Task: estimate the r2SCAN+rVV10 result for AlPtY2 (Amm2, #38).
Answer: density of states within about 0.4 eV of the Fermi level 0.851 states/eV per atom

Q: What does r²SCAN give for CoGe2Ir2PdSi2 (P1, #1) (2 + 2 superlattice)?
A: The density of states within about 0.4 eV of the Fermi level is 0.272 states/eV per atom.